crystal  system  functional  total spin population on the Si atoms [electrons]  total spin population on the V atoms [electrons]
diamond cubic elemental silicon  vanadium at a substitutional site, net charge -1, total spin 1, approximate point group Td  DD-PBE0 on HSE06 geometries  -0.04  2.04